Simulation summary

Ti2Ca2As2OCl2 (No. 139), (001) plane strained biaxially by -1.5%; DFT-PBEsol; perpendicular strain ε⊥ along the (001) normal: 1.066 %
La2YbO4I (No. 123), (001) plane strained biaxially by +3%; DFT-HSE06; perpendicular strain ε⊥ along the (001) normal: -1.832 %
RhNiTi4 (No. 123), (001) plane strained biaxially by -3%; DFT-r2SCAN; perpendicular strain ε⊥ along the (001) normal: 4.012 %
CoAg2SiTe4 (No. 121), (001) plane strained biaxially by +2.4%; DFT-r2SCAN; perpendicular strain ε⊥ along the (001) normal: -2.945 %
tetragonal zinc phosphide, (001) plane strained biaxially by -1%; DFT-HSE06; perpendicular strain ε⊥ along the (001) normal: 0.952 %
CoPt4 (I4/mmm), -1.6% biaxial strain in the (001) plane; DFT-PBEsol; perpendicular strain ε⊥ along the (001) normal: 1.933 %
ZnPtHfMg (No. 131), (001) plane strained biaxially by +3.6%; DFT-r2SCAN; perpendicular strain ε⊥ along the (001) normal: -5.004 %
Pt6IrMn (No. 139), (001) plane strained biaxially by +2.4%; DFT-r2SCAN; perpendicular strain ε⊥ along the (001) normal: -2.846 %
ZrHf4N4 (No. 87), (001) plane strained biaxially by -1.5%; DFT-r2SCAN; perpendicular strain ε⊥ along the (001) normal: 1.541 %
CuAl2-type iron distannide, (001) plane strained biaxially by -1.6%; DFT-PBEsol; perpendicular strain ε⊥ along the (001) normal: 0.888 %
Ni4Pd2FeMn (No. 123), (001) plane strained biaxially by +0.5%; DFT-PBEsol; perpendicular strain ε⊥ along the (001) normal: -0.552 %
InAuMg2S4 (No. 121), (001) plane strained biaxially by +3%; DFT-HSE06; perpendicular strain ε⊥ along the (001) normal: -4.490 %
Ca2FeO3Cl (P4/nmm), -2% biaxial strain in the (001) plane; DFT-r2SCAN; perpendicular strain ε⊥ along the (001) normal: 2.716 %
Mn3CoNi4 (P4/mmm), -3% biaxial strain in the (001) plane; DFT-PBEsol; perpendicular strain ε⊥ along the (001) normal: 2.998 %
AuRh8 (No. 139), (001) plane strained biaxially by -2%; DFT-r2SCAN; perpendicular strain ε⊥ along the (001) normal: 1.979 %
InPd2Hf (No. 123), (001) plane strained biaxially by +0.8%; DFT-r2SCAN; perpendicular strain ε⊥ along the (001) normal: -0.917 %